Simulation summary

crystal & space group & case & theory & remark & result \\
\hline
clean Co(0001) & - & C atom (bonded to 3 H and C; one of 2 alike) of intact adsorbed acetone, surface coverage 1.19 nm⁻² & RPBE ΔSCF on r²SCAN+rVV10 geometries & not checked against measurements & core-level C 1s binding-energy shift (relative to C bonded to 3 H and C in gaseous acetone, after adding the adsorbate-free surface's work function) -1.78 eV \\
monoclinic HfO2 & P21/c & C on O's site next to La on Hf's site, charge -1, on the O site with 4 Hf at 2.14 to 2.25 Å, atom: C with 1 O at 1.58 Å, 3 Hf at 2.09 to 2.34 Å and 1 La at 2.45 Å, part of the defect & PBEsol ΔSCF on r²SCAN geometries & such values missed their lab check & C 1s binding energy minus that of interstitial carbon in charge state +4 -9.06 eV \\
OH-terminated α-cristobalite SiO2(101) bearing 4.9 single Si–OH groups per square nanometer & - & C atom (in C12H15HfO; bonded to 3 H and C; one of 2 alike) of the adsorbed product of the step O-Hf(MeCp)2(OMe)* + H2O + H2O → O-Hf(MeCp)2(OH)* + MeOH + H2O (earlier: Hf(MeCp)2Me(OMe) binds at O-H and loses Me as CH4), surface coverage 0.61 nm⁻² & HSE06 ΔSCF on r²SCAN+rVV10 geometries & not checked against measurements; the product may have lower forms & core-level C 1s binding-energy shift (relative to C bonded to 3 H and C in gaseous Hf(MeCp)2Me(OMe)) 0.23 eV \\
clean Al(111) & - & C atom (in C6MoO5; bonded to Mo, and to 3 Al of the surface) of reacted Mo(CO)6 (split into C6MoO5 (on Al) and O (on Al)), surface coverage 0.91 nm⁻² & PBEsol ΔSCF on r²SCAN+rVV10 geometries & not checked against measurements; other products may be lower & C 1s core-level shift (work function of the adsorbate-free surface added) with respect to C bound to O and Mo in gaseous molybdenum hexacarbonyl -7.46 eV \\
4H-SiC/SiO2 heterostructure formed on the polar faces & - & C atom (bonded to 3 Si at 1.85 to 1.86 Å and 1 Sb at 2.16 Å; bonded to the added Sb; 1.4 Å into the 4H-SiC from the interface at the Si face (0001) of 4H-SiC) at a Si dangling bond (backed by three C) with Sb in place of the Si (charge 0; 0.3 Å into the 4H-SiC from the interface at the Si face (0001) of 4H-SiC) in a stack & r²SCAN ΔSCF on HSE06 geometries & atoms' shifts narrowly missed their lab check; one small model of the interface & C 1s CLS vs. the mean BE inside defect-free 4H-SiC -0.18 eV \\
hydroxylated (-111) face of monoclinic-phase ZrO2 bearing 4.5 bridging OH groups per square nanometer & - & C atom (bonded to 3 H and In; 1.3 Å above the adsorbate-free surface's top heavy atom) of intact adsorbed InMe3, surface coverage 0.75 nm⁻² & r²SCAN ΔSCF on r²SCAN+rVV10 geometries & not checked against measurements; a bond of the surface opens & EB(C 1s) − EB(C 1s, C bonded to 3 H and In in gas-phase InMe3) -1.30 eV; initial-state C 1s binding energy shift vs. C bonded to 3 H and In in gas-phase InMe3 0.00 eV; screening contribution to the C 1s binding-energy shift relative to C bonded to 3 H and In in trimethylindium vapour -1.30 eV \\
bare α-Al2O3(0001) & - & C atom (bonded to O and S, and to O of the surface) of intact adsorbed COS, coverage 0.73 per nm² & PBEsol ΔSCF on r²SCAN+rVV10 geometries & not checked against measurements; less sure, as electrons probably drifted into a level that the hole pulls down & ΔBE(C 1s) vs. C bonded to O and S in COS(g) -0.90 eV \\
clean (001) face of TiSi2 in the C54 structure & - & C atom (in C3H8N; bonded to 3 H and C) of reacted Ti(NEtMe)4 (split into C9H24N3Ti (on Si and Ti) and C3H8N (on Ti)), surface coverage 0.64 nm⁻² & r²SCAN ΔSCF on r²SCAN+rVV10 geometries & not checked against measurements; the thin slab distorts; the surface is metastable, as it has a lower form; other products may be lower & core-level C 1s binding-energy shift (relative to C bonded to 3 H and C in gaseous Ti(NEtMe)4, after adding the adsorbate-free surface's work function) -1.34 eV; initial-state part of the C 1s shift (relative to C bonded to 3 H and C in gaseous Ti(NEtMe)4, after adding the adsorbate-free surface's work function) 0.47 eV; final-state (screening) part of the C 1s shift (relative to C bonded to 3 H and C in gaseous Ti(NEtMe)4, after adding the adsorbate-free surface's work function) -1.81 eV \\
pristine β-Si3N4(0001) & - & C atom (in C5H5Mg; bonded to H, 2 C and Mg; one of 2 alike) of reacted MgCp2 (split into C5H5Mg (on N and Si) and C5H5 (on Si)), surface coverage 0.67 nm⁻² & HSE06 ΔSCF on r²SCAN+rVV10 geometries & not checked against measurements; the surface is metastable, as it has a lower form; other products may be lower & ΔBE(C 1s) vs. C bonded to H, 2 C and Mg in MgCp2(g) 0.29 eV \\
4H-SiC & P6_3mc, hexagonal & Au_Si defect, 4H polytype, charge -3, on the Si site with 4 C at 1.89 to 1.90 Å, atom: C with 3 Si at 1.80 Å and 1 Au at 2.18 Å, 2.2 Å from the defect & PBEsol ΔSCF on r²SCAN geometries & such values missed their lab check & C 1s BE shift referenced to the same crystallographic site in the pristine host -2.06 eV; ΔEB(C 1s) relative to the perfect-crystal C site average -2.08 eV \\
bare Cu(111) & - & C atom (bonded to 3 H and C; one of 3 alike) of intact adsorbed tBuCOOH, coverage 1.14 per nm² & RPBE ΔSCF on r²SCAN+rVV10 geometries & not checked against measurements; the hole is probably overscreened in this small cell & core-level C 1s binding-energy shift (relative to C bonded to 3 H and C in gaseous tBuCOOH, a mean over 3 such atoms, after adding the adsorbate-free surface's work function) -0.78 eV \\
AlN(0001), with three F for every four top Al atoms & - & C atom (bonded to 3 H and Ga, and to Al of the surface; C-Ga 2.00 Å, C-surface Al 2.13 Å) of intact adsorbed GaMe3, coverage 1.00 per nm² & PBEsol ΔSCF on r²SCAN+rVV10 geometries & not checked against measurements; the slab has an unscreened polarization field; at best metastable, as a reacted form is lower; a bond of the surface opens & C 1s core-electron binding energy shift (ΔCEBE) from C attached to 3 H and one Ga in gaseous Me3Ga 0.63 eV \\
Mo(110)-(2×1)-O (θ = 1/2, 3-fold hollow sites) & - & C atom (in C2H6In; bonded to 3 H and In; one of 2 alike) of the adsorbed product of the step InMe3 → InMe2* + Me*, surface coverage 0.89 nm⁻² & r²SCAN ΔSCF on r²SCAN+rVV10 geometries & not checked against measurements; the product may have lower forms & work-function-corrected C 1s BE shift (adsorbate-free surface Φ added) relative to C coordinated to 3 H and one In in trimethylindium (TMI) vapor -0.15 eV; initial-state part of the C 1s shift (relative to C bonded to 3 H and In in gaseous InMe3, after adding the adsorbate-free surface's work function) 1.62 eV; final-state (screening) part of the C 1s shift (relative to C bonded to 3 H and In in gaseous InMe3, after adding the adsorbate-free surface's work function) -1.77 eV \\
bare anatase TiO2(101) & - & C atom (bonded to 3 H and Ga; one of 3 alike) of intact adsorbed GaMe3, coverage 0.86 per nm² & HSE06 ΔSCF on r²SCAN+rVV10 geometries & not checked against measurements & C 1s core-electron binding energy shift (ΔCEBE) from C attached to 3 H and one Ga in gaseous Me3Ga -1.22 eV \\
hydroxylated rutile-phase SnO2(110) with 4.7 on-top OH and 4.7 bridging OH per square nanometre & - & C atom (in CH3O3S; bonded to 3 H and S) of the adsorbed product of the step OH* + MeSO3H → O3SMe* + H2O, surface coverage 0.78 nm⁻² & PBEsol ΔSCF on r²SCAN+rVV10 geometries & not checked against measurements; the product may have lower forms & C 1s XPS chemical shift vs. gas-phase CH3SO3H (C bonded to 3 H and S) -1.55 eV \\
Si(100)-(2×1), with one F on each dimer atom & - & C atom (in C4F5; bonded to 2 F and C; C-F 1.31 Å, C-C 1.33 Å) of reacted hexafluorobutadiene (split into C4F5 (on Si) and F (on Si)), coverage 0.85 per nm² & PBEsol ΔSCF on r²SCAN+rVV10 geometries & not checked against measurements; other products may be lower & C 1s core-level shift with respect to C bound to 2 F and another C in gaseous C4F6 -1.24 eV \\